Q: What does PBE+D3(BJ) give for Ga2Te3 (space group R-3m)?
A: The ΔHf is -0.19 eV/atom.
In the lab, Ga2Te3 (F-43m) shows a formation enthalpy of -199 kJ/mol (298 K, calorimetry).